Computed values

* La2Sn2O7 pyrochlore, -2% uniaxial strain along [001]: DFT-r2SCAN direction-averaged hole mass m_h (harmonic mean) 0.988 m_0, strain energy 3.608 meV atom⁻¹, tension-positive uniaxial stress -4.086 GPa
* cotunnite HfO2, +3% biaxial strain in the (001) plane: DFT-PBEsol (remark: doubtful) direction-averaged hole mass m_h (harmonic mean) 1.117 m_0
* SnBi4S7 (P-3m1, trigonal): SCAN+rVV10 (remark: doubtful) direction-averaged hole mass m_h (harmonic mean) 0.607 m_0
* C4H12Si (Pnma, orthorhombic), at 6 GPa: r2SCAN+D3(BJ) direction-averaged hole mass m_h (harmonic mean) 1.344 m_0
* anti-La2O3-type Mg3N2, -1.5% biaxial strain in the (11-20) plane: DFT-PBEsol direction-averaged hole mass m_h (harmonic mean) 0.412 m_0, strain energy 3.594 meV atom⁻¹, average in-plane stress (tensile positive) -3.076 GPa
* C2I4O2Pt2 (C2/c, monoclinic), -0.75% biaxial strain in the (001) plane: DFT-r2SCAN (remark: doubtful) direction-averaged hole mass m_h (harmonic mean) 2.007 m_0
* BaLa2Nb2O9 (I4/mmm), -0.5% uniaxial strain along [100]: DFT-PBEsol (remark: doubtful) direction-averaged hole mass m_h (harmonic mean) 1.676 m_0
* GaAl3P3Sb (R3m, rhombohedral): DFT-r2SCAN direction-averaged hole mass m_h (harmonic mean) 0.276 m_0, G_Hill 46.37 GPa, Young's modulus (Voigt–Reuss–Hill average) 116.2 GPa, stiffness matrix element C11 147.1 GPa, stiffness matrix element C12 47.02 GPa
* Sn3P4 (P-43m, cubic), +0.8% biaxial strain in the (111) plane: DFT-r2SCAN direction-averaged hole mass m_h (harmonic mean) 0.421 m_0, median optical transition energy 3.807 eV, strain energy 1.100 meV atom⁻¹, average in-plane stress (tensile positive) 0.898 GPa
* Rb4Te3Se (Pm, monoclinic), +1.5% biaxial strain in the (001) plane: DFT-PBEsol direction-averaged hole mass m_h (harmonic mean) 0.591 m_0, strain energy 1.315 meV atom⁻¹, average in-plane stress (tensile positive) 0.378 GPa
* GaSCl (Amm2, orthorhombic), +1.5% biaxial strain in the (001) plane, other dimensions held: rev-vdW-DF2 direction-averaged hole mass m_h (harmonic mean) 1.754 m_0, strain energy 1.909 meV atom⁻¹, average in-plane stress (tensile positive) 1.024 GPa
* C14H16Cl2N2O6 (P-1): rVV10 (remark: doubtful) direction-averaged hole mass m_h (harmonic mean) 4.354 m_0
* C9H5N (P-1, triclinic), at 1 GPa: rVV10 direction-averaged hole mass m_h (harmonic mean) 2.579 m_0
* Ca2AgBiS4 (P2/m, monoclinic): DFT-PBEsol direction-averaged hole mass m_h (harmonic mean) 0.499 m_0, G_Hill 29.31 GPa, Young's modulus (Voigt–Reuss–Hill average) 76.69 GPa, polycrystalline Poisson's ratio ν (Hill average) 0.308, v_L (polycrystal) 4.634 km/s
* Rb4In4As3P (P1, triclinic): r2SCAN+SOC direction-averaged hole mass m_h (harmonic mean) 0.923 m_0
* In2Al2STe3 (P3m1, trigonal), -1% biaxial strain in the (0001) plane: rev-vdW-DF2 direction-averaged hole mass m_h (harmonic mean) 0.211 m_0, strain energy 1.548 meV atom⁻¹, average in-plane stress (tensile positive) -0.783 GPa
* RbScS2 (P63/mmc, hexagonal), on the lattice of CsScS2: WC direction-averaged hole mass m_h (harmonic mean) 0.568 m_0
* α-cristobalite SiO2 (P41212), +1.5% shear strain between [001] and [110]: DFT-PBEsol direction-averaged hole mass m_h (harmonic mean) 1.790 m_0, strain energy 0.744 meV atom⁻¹, shear stress τ 1.067 GPa
* C16H8F6O6S2 (P-1, triclinic), at 1 GPa: r2SCAN+rVV10 (remark: doubtful) direction-averaged hole mass m_h (harmonic mean) 2.810 m_0
* CsBrF2 (R-3m), on the lattice of CsClF2: DFT-PBEsol (remark: doubtful) direction-averaged hole mass m_h (harmonic mean) 3.127 m_0
* MgLa2Te4 (R-3m): r2SCAN+rVV10 direction-averaged hole mass m_h (harmonic mean) 0.788 m_0
* CsPbInBr5Cl (P1, triclinic), at 3 GPa: DFT-r2SCAN direction-averaged hole mass m_h (harmonic mean) 1.436 m_0
* Au2GeSe3 (Cmc21), +1.5% biaxial strain in the (100) plane: rev-vdW-DF2 direction-averaged hole mass m_h (harmonic mean) 1.010 m_0, strain energy 1.355 meV atom⁻¹, average in-plane stress (tensile positive) 0.610 GPa
* SnGeSi4N8 (Pm, monoclinic), +1% uniaxial strain along [100], other dimensions held: GFN1-xTB (tight binding) direction-averaged hole mass m_h (harmonic mean) 2.374 m_0, strain energy 0.856 meV atom⁻¹, tension-positive uniaxial stress 2.305 GPa